| compound | space group | functional | result | measured |
|---|---|---|---|---|
| 1T-WS2 | No. 164 | DFT (LDA) | calculated band gap 0.00 eV | WS2 (2H, P63/mmc): band gap = 1.35 eV (single crystal, 300 K, indirect, optical absorption) |
| KLaHf2O6 | No. 225 | DFT (r2SCAN) | electron effective mass 3.77 m0 | - |